{"formula": "baddeleyite-type hafnia", "case": "S replacing O paired with C replacing O, charge +1, spin 1/2, on the O site with 3 Hf at a mean 2.08 Å and the O site with 3 Hf at a mean 2.08 Å, about C1 symmetry, nucleus: Hf with 6 O at 2.04 to 2.29 Å and 1 S at 2.62 Å, 3.44 Å from the atom with the most spin", "xc": "DD-PBE0 on HSE06 geometries", "net spin within the atom's Voronoi cell [electrons]": 0.041}
{"formula": "first intermediate in the aqueous cleavage of the Si-Si bond of Si(SiH3)3-SiH3 (a cluster model of silicon) by water (helped by NH3)", "case": "3 further explicit waters, etchant at 1 mol/L, associative path; at this point: adduct", "xc": "B3LYP-D4/C-PCM", "d(Si–Si) for the bond to the leaving group [Å]": 2.344, "interatomic distance between Si and O in the new bond [Å]": 1.890, "angle of the new bond relative to the bond to the leaving group [deg]": 92}
{"formula": "solid Fe(C7H8BO2)(C5H5) (C7H8BO2 has SMILES c1cc[c-](B2OCCO2)c1)", "case": "molecular crystal, space group P212121, 4 formula units per primitive cell", "xc": "rev-vdW-DF2", "remark": "this method missed its lab check on differences between like compounds; this functional's sublimation energies depend on the pseudopotentials", "static-lattice sublimation energy [kJ/mol]": 114.3, "ΔH_sub(298 K) [kJ/mol]": 108.2, "rigid-molecule static sublimation energy (in-crystal molecular geometry) [kJ/mol]": 117.3, "intramolecular energy change on going from the crystal conformation to the relaxed gas-phase conformation [kJ/mol]": -3.0}
{"formula": "Cl on O's site in amorphous In-Ga oxide (In:Ga = 1:5)", "case": "Fermi level at the conduction band minimum, against ½Cl2 and ½O2", "xc": "DD-PBE0", "remark": "a learned potential made the glass; not checked against measurements", "standard deviation of the formation energy over sites, charge state +1 [eV]": 0.54}
{"formula": "dissociation of adsorbed CH3CH2OH into CH3CH2O* and H* on Ru(0001) bearing 2.9 trimethylenemethane per nm²", "case": "1.02 nm² cell, tmm: trimethylenemethane", "xc": "rev-vdW-DF2", "remark": "not checked against measurements", "reaction energy relative to isolated adsorbed species, without coadsorbate interactions [eV]": -0.43}
{"formula": "the reaction SiH2I2* → SiHI2* + H* on Si-terminated IrSi(011) (axes b < a < c) precovered with 8.9 Cl per nm²", "case": "1.57 nm² cell", "xc": "rev-vdW-DF2", "remark": "this method missed its lab check on clean surfaces' barriers; it may split as it lands; only an estimate, as no saddle converged", "E_a from the adsorbed reactant [eV]": 0.91}
{"formula": "reconstructed OH-terminated a-Al2O3 surface", "case": "recoil ejection of Al(OH) from the surface, COM kick to Al(OH) along the outward normal, 3 Al-O bonds to slab, group's Al at depth 1.63 Å from topmost atom, A_cell = 1.11 nm², T = 0 K", "xc": "r2SCAN molecular dynamics", "remark": "not checked against measurements; a learned potential made the glass; the threshold for a recoil of one of its atoms alone could be quite different", "threshold recoil energy for ejection of Al as Al(OH)2 [eV]": 16.7}
{"formula": "hydroxylated ZnO(10-10) surface of wurtzite with 3.0 terminal OH, 3.0 bridging OH and 3.0 H2O molecules per nm²", "case": "O atom (in C5H7O2; bonded to C, and to Zn of the surface; one of 2 alike) of reacted acetylacetone (enol) (split into C5H7O2 (on Zn) and H (on O)), θ = 0.75 nm⁻²", "xc": "HSE06 ΔSCF on r2SCAN+rVV10 geometries", "remark": "other products may be lower", "binding energy E_b of the oxygen 1s level with respect to the vacuum level of the surface without adsorbates (calibrated to one measured line) [eV]": 535.97, "O 1s relative binding energy (substrate line set to zero) [eV]": 1.02}
{"formula": "galena (lead(II) sulfide)", "case": "Cu interstitial defect", "xc": "HSE06", "remark": "a lower state may be missing; this method missed its lab check", "most positive stable charge [e]": 1, "lowest stable net charge [e]": 0.00}
{"formula": "SiOCN glass (H atomic fraction 11%, model stoichiometry Si40O40N18C10H14)", "case": "reaction Si-C + H2S → Si-SH + H-C of one molecule with one Si-C bond, for one typical 1.88 Å Si–C bond, with the attacked Si bonded to 2 O, 1 N and 1 C, and the leaving C to 4 Si at 105°, 111° and 122° to the bond", "xc": "r2SCAN on r2SCAN+rVV10 geometries", "remark": "not checked against measurements; the glass is a bond-switching model", "energy of the unreacted molecule adjacent to the bond vs. the isolated molecule and guest-free glass [eV]": -0.10}
{"formula": "cubic La2O3", "sg": "Ia-3", "case": "W on La's site, on the 24d site with 6 O neighbours at a mean 2.45 Å", "xc": "G0W0@r2SCAN + r2SCAN relaxation energies", "remark": "spin-orbit coupling matters here, and is left out; less sure for a partly filled d or f shell; r2SCAN misplaces the host's 4f levels; the host's gap may be too narrow; not converged with the cell's size; not checked against measurements", "(+3/+2) charge transition level above the VBM [eV]": 3.39, "(+2/+1) charge transition level above the VBM [eV]": 3.73, "(+1/0) charge transition level above the VBM [eV]": 4.19}
{"formula": "TiCl4(tetrahydrofuran) → TiCl4 + tetrahydrofuran, isolated molecules", "case": "thf: tetrahydrofuran", "xc": "PBE0-D3(BJ)//ωB97X-D3(BJ)", "remark": "not checked against measurements", "energy required to break the bond at T = 0 K [eV]": 0.56}
{"formula": "Si(100)-(2×1), with one H on each dimer atom", "case": "Cu atom (in C5H7CuO2; bonded to 2 O, and to 2 Si of the surface) of the adsorbed product of the step Si-H* + Cu(acac)2 → Si-Cu(acac)* + Hacac, coverage 0.85 per nm²", "xc": "r2SCAN ΔSCF on r2SCAN+rVV10 geometries", "remark": "its lab check passed, but had no case like this; its calibration, in a metal, may not carry over; the product may have lower forms; less sure for a transition metal in a compound", "binding energy E_b of the copper 2p3/2 level with respect to the vacuum level of the surface without adsorbates (calibrated to one measured line) [eV]": 937.45}
{"formula": "bulk AlP (F-43m) in which 1.56% of the aluminum sites are occupied by carbon (impurity density 3.8×10²⁰ cm⁻³)", "case": "periodic dopants in charge state q = 0, undoped lattice parameters from r2SCAN, w/o SOC", "xc": "TASK on r2SCAN geometries", "remark": "not checked against measurements", "magnetic moment per impurity atom [Bohr magnetons]": 0.94, "local magnetization on C [Bohr magnetons]": 0.14, "magnetic moment on the nearest neighbors of C [Bohr magnetons]": 0.17}
{"formula": "the aqueous cleavage of the Si-O bond of Si(CH3)2(OH)-OSiH3 (a cluster model of a low-k organosilicate) by OH⁻ with N(CH3)4⁺", "case": "3 further explicit waters, etchant at 1 mol/L, its parts already together, associative path", "xc": "ωB97M-V/C-PCM//B3LYP-D4", "remark": "this method missed its lab check", "free energy of activation ΔG_act (25 °C, max. rise from reactants or any prior minimum) [kJ/mol]": 58.3, "per-bond log10 TST rate (rate in s⁻¹) for 1 M preassociated etchant at T = 25 °C": 2.6}
{"formula": "(101) surface of α-cristobalite SiO2 with a single-silanol density of 4.9 nm⁻²", "case": "Ge atom (in GeH3O3; bonded to 2 H and O, and to O of the surface) of the adsorbed product of the step O-GeH3* + O3 → O-GeH2(OOOH)* (earlier: Ge2H6 binds at O-H and loses GeH3 as GeH4; GeH3 = germyl), θ = 0.61 nm⁻²", "xc": "HSE06 ΔSCF on r2SCAN+rVV10 geometries", "remark": "not checked against measurements; a 3p hole stands in for the 3d one; the product may have lower forms", "ΔBE(Ge 3d5/2) vs. Ge bonded to 3 H and Ge in Ge2H6(g) [eV]": 1.36}
{"formula": "clean (111) surface of copper", "case": "Cl atom (bonded to 3 Cu of the surface; one of 2 alike) of the adsorbed product of the step WCl4* → WCl3* + Cl* (earlier: WCl5 dissociates at its bond to Cl), θ = 1.14 nm⁻²", "xc": "PBEsol ΔSCF on r2SCAN+rVV10 geometries", "remark": "its lab check passed, but had no case like this; the product may have lower forms", "E_B(Cl 2p3/2) (E_F = 0, calibrated to one experimental line) [eV]": 198.37}
{"formula": "baddeleyite (zirconium dioxide)", "case": "Co replacing Zr, charge +1, spin 2, about C1 symmetry, nucleus: O with 1 Co at 1.94 Å and 3 Zr at 2.23 to 2.35 Å, 1.94 Å from the atom with the most spin", "xc": "HSE06", "remark": "a lower, rearranged state exists; the ground state is unsure", "oxygen-17 hyperfine interaction tensor eigenvalue closest to zero [MHz]": -0.13, "¹⁷O A-tensor eigenvalue of intermediate magnitude [MHz]": -4.88, "oxygen-17 hyperfine interaction tensor eigenvalue farthest from zero [MHz]": -6.29, "core correction A_1c to the ¹⁷O Fermi-contact hyperfine coupling [MHz]": 0.51}
{"formula": "AlCpCl2 adsorbed on Al/Cu-terminated θ-CuAl2(101)", "xc": "r2SCAN+rVV10//rev-vdW-DF2", "remark": "the same calculation in rev-vdW-DF2 missed its lab check on binding energies", "Gibbs free energy change on adsorption (harmonic) at 200 °C and 10 Pa [eV]": -0.50, "Gibbs free energy change on adsorption (harmonic) at 300 °C and 10 Pa [eV]": -0.24, "Gibbs free energy change on adsorption (harmonic) at 400 °C and 10 Pa [eV]": 0.02}
{"formula": "pristine GaAs(110)", "case": "C atom (bonded to H and 2 C; C-C 1.38 to 1.43 Å) of intact adsorbed Pt(MeCp)Me3, θ = 0.74 nm⁻²", "xc": "HSE06 ΔSCF on r2SCAN+rVV10 geometries", "remark": "not checked against measurements; partly dissociated, with a bond stretched by over 18%", "core-level C 1s binding-energy shift (relative to C bonded to H, 2 C and Pt in gaseous Pt(MeCp)Me3, 1.41, 1.43 and 2.33 Å from its heavy neighbours) [eV]": -1.24}
{"formula": "α-gallium(III) oxide", "case": "W replacing Ga, q = +3", "xc": "r2SCAN", "minimum principal value of the onsite force-constant tensor Φ_ii of the tungsten atom [eV/Å²]": 38.5, "middle eigenvalue of the on-site force-constant matrix of W [eV/Å²]": 45.3, "on-site force constant of W along the stiffest direction [eV/Å²]": 45.3}
{"formula": "F_i in a-In-Ga-Zn-O (In:Ga:Zn = 1:1:4)", "case": "charge -1, as a fluoride ion, with F bonded to Zn at 2.10 Å, Zn at 2.19 Å, Zn at 2.24 Å, In at 2.49 Å", "xc": "r2SCAN", "remark": "a learned potential made the glass", "highest local vibrational mode frequency of the defect (harmonic, frozen host) [cm⁻¹]": 295, "Bader charge q_Bader of that F [e]": -0.81}
{"formula": "lutetium-doped Hf0.5Zr0.5O2, antipolar orthorhombic phase (Pbca), 6.25% of cation sites doped, 1.56% of oxygen sites vacant as compensation", "case": "epitaxial constraint: polar phase (111), biaxial strain +2%, orientation of lowest energy for this phase, 1 SQS, Hf15Zr15Lu2O63", "xc": "r2SCAN+rVV10", "crystal volume per cation-sublattice site [Å3]": 34.34, "mean of the two in-plane normal stresses (positive in tension) [GPa]": 7.4}
{"formula": "Mo(CH2CHCH2)4* → Mo(CH2CHCH2)3* + CH2CHCH2* on Mo(110) precovered with 11.4 H atoms/nm²", "case": "surface cell area 1.75 nm²", "xc": "harmonic transition-state theory on optB88-vdW//rev-vdW-DF2", "remark": "the same calculation in rev-vdW-DF2 missed its lab check on clean surfaces' barriers; may be too fast, as any rise to the separated fragments isn't counted", "200 °C forward rate constant, log10(k/s⁻¹)": 1.9, "300 °C forward rate constant, log10(k/s⁻¹)": 3.9, "400 °C forward rate constant, log10(k/s⁻¹)": 5.3}
{"formula": "amorphous Ga-Zn oxide (Ga:Zn = 5:1)", "case": "Ga atom (with a share of the trapped electrons; neighbours O at 1.89, 1.90 and 1.93 Å; nearest metal Ga at 2.63 Å; 1.65 Å from the defect) at an O vacancy (charge 0; the missing O was bonded to 3 Ga; nearest metals Ga at 1.6 Å, Ga at 1.7 Å, Ga at 2.3 Å, Ga at 3.2 Å and Ga at 3.3 Å)", "xc": "r2SCAN", "remark": "such values missed their lab check; a learned potential made the glass; includes a lasting rearrangement of the glass", "quadrupole interaction constant C_Q of the ⁷¹Ga nucleus [MHz]": -18.8, "EFG asymmetry parameter η": 0.45}
{"formula": "GaP (001) (clean, 2x4 mixed-dimer reconstruction)", "case": "reaction Ga(C2H5)3(g) → Ga(C2H5)2* + C2H5* (dissociative adsorption; Ga(C2H5)2 goes to the P atom and C2H5 to the Ga atom) at the two atoms of one dimer (bare Ga and bare P), 2.36 nm² surface cell", "xc": "r2SCAN+rVV10", "zero-point energy correction to the activation energy from the adsorbed state [eV]": -0.02, "zero-point vibrational contribution to the energy of the activated complex, relative to the separated reactants [eV]": -0.01, "ZPE correction to the adsorption energy of the unreacted adsorbed state [eV]": 0.01, "zero-point correction to ΔE_rxn, from the separated reactants to the product [eV]": 0.02}
{"formula": "YAG garnet", "case": "Ca replacing Y", "xc": "DD-RSH-CAM", "remark": "a lower state may be missing; a charge may not be stable; this method missed its lab check on levels", "free-to-bound emission linewidth at 300 K (electron capture in charge state 0) [eV]": 0.82}
{"formula": "lone Fe adatom on stepped Pd(111) at the B step (triangular microfacet)", "xc": "transition-state theory on r2SCAN+rVV10 with PBEsol's prefactor", "remark": "this method missed its lab check on barriers; the adatom is metastable, as it's lower once it enters or rearranges the surface; the slab's magnetism may be an artefact; the prefactor is assumed, and may be tenfold off", "step-edge exchange rate per path for adatom descent at 25 °C [s⁻¹]": 1.5e+11}
{"formula": "4H-silicon carbide", "case": "Sc replacing Si paired with O replacing C, 4H polytype, charge -1, on the C site with 4 Si at 1.88 to 1.90 Å and the Si site with 4 C at 1.88 to 1.89 Å, atom: Sc with 1 O at 2.11 Å and 3 C at 2.12 to 2.28 Å, part of the defect", "xc": "HSE06 ΔSCF on r2SCAN geometries", "remark": "such values missed their lab check, which had only other elements", "Sc 2p core-level binding energy shift relative to substitutional Sc on the Si site in charge state -1 [eV]": 0.04}
{"formula": "β-Si3N4(0001) with 6.0 F and 6.0 NH per nm²", "case": "etch step (*N)2SiF2 + H(g) → (*N)SiF2• + *NH (H• breaking the Si-N back bond, from the N side; once the site has reacted with 1 HF; the site also has a dative bond to *NH2), 1.50 nm² cell", "xc": "HSE06-D3(BJ)//r2SCAN+rVV10", "remark": "one edge is a state of the slab's back", "theoretical band gap of the thin slab before the reaction step, including surface states [eV]": 5.01, "energy of the highest occupied state of the initial slab, referenced to vacuum [eV]": -7.13, "vacuum-referenced lowest unoccupied eigenvalue of the slab prior to the step [eV]": -2.12}
{"formula": "subsurface interstitial H in the ferromagnetic Ni(100) slab", "case": "energetically most favourable site 2.15–4.3 Å into the slab, at 1.8 H atoms per square nanometre", "xc": "rev-vdW-DF2", "remark": "this method missed its lab check on pure metals", "ΔE vs. H(ads) [eV]": 0.59}
{"formula": "substitutional nitrogen (N_O) near the interface in an amorphous HfO2-on-InGa3Zn2O8 stack, both layers amorphous", "case": "5.5 Å deep in the a-HfO2 layer measured from interface 1, bonded to 4 Hf", "xc": "HSE06", "remark": "one site in one model", "net spin moment of the cell at charge +4 [Bohr magnetons]": 1, "minimum bond length at the N atom (N–O bond), charge state +4 [Å]": 1.285, "atomic charge of N in the intrinsic atomic orbital basis, charge state +4 [e]": 0.10, "maximum Hirshfeld spin moment on a single atom (N), charge state +4 [Bohr magnetons]": 0.49}